We ran GGA-PBE on Zn5Ge (R32) (+1.5% (0001) biaxial strain) and found that its (0001) out-of-plane strain is -2.382 %.
We ran GW (G0W0 from PBE) on ordered Mg0.5Zn0.5O (P-4m2) (+4.5% [100]/[001] shear strain) and found that its theoretical band gap E_g is 3.5 eV. Experimentally, Mg0.5Zn0.5O (alloy) has a band gap of 4.5 eV (film, metastable solid solution).
When xifengite (Fe5Si3) (+1% (0001) biaxial strain) is calculated with GGA-PBE, the net magnetization is 1.0 μB per atom. When unstrained Fe5Si3 (D8_8 (Mn5Si3 type), P63/mcm) is measured, the saturation moment per atom is 0.606 μB (0 K).
When CuIn2Sn2 (C2/c) is calculated with GGA-PBEsol, the density of states within about 0.2 eV of the Fermi energy is 0.401 states/eV per atom.
When La2ZnMo3O10 (I-4m2) is calculated with TPSS, the density of states within about 0.4 eV of the Fermi energy is 0.441 states/eV per atom, the spin polarization near the Fermi level is 28.74 % and the maximum atom-resolved spin moment is 0.687 μB.
We ran HSE06@PBE on a 2D sheet of HfSSe and found that its theoretical band gap E_g is 1.5 eV.
When SnSi2C3 (P3m1) is calculated with HSE06@PBE, the theoretical band gap E_g is 1.3 eV.
When ordered Ga0.625Al0.375As0.5Sb0.5 (Cm) is calculated with SevenNet-l3i5 (machine-learned potential), the bulk modulus K is 50 GPa.
When ordered In0.75Ga0.25Sb0.25P0.75 (R3m) is calculated with GW (G0W0 from PBE), the theoretical minimum vertical band gap is 0.555 eV.
When Pb2CdSn2Te5 (P4mm) is calculated with PET-MAD-S 1.6 (machine-learned potential) (remark: without LO-TO splitting), the highest-frequency Γ mode without LO–TO splitting is 134 cm-1.
We ran PET-OMat-S (machine-learned potential) on scandium orthoaluminate (C2/m) (-0.75% (001) biaxial strain) and found that its E_strained − E_unstrained is 1.282 meV/atom and its mean in-plane stress (negative in compression) is -2.573 GPa.
We ran LDA on SnPbO2 (R3m) (+3% (0001) biaxial strain) and found that its volume is 18 Å³/atom.